Simulation summary

According to r²SCAN+rVV10, a surface C atom (bonded to 3 H, and to C of the adsorbate; 1.7 Å above the adsorbate-free surface's top heavy atom) beside reacted GaMe3 (split into C2H6Ga (on O) and C2H6 (with CH3 from the slab, with no bond to the surface)) on (101) facet of SiO2 in the α-cristobalite phase capped with 4.9 OCH3 per nm² (coverage 0.61 per nm²) (remark: other products may be lower) has a carbon–hydrogen bond length of 1.09 angstrom and a C–C(adsorbate) bond length of 1.52 angstrom.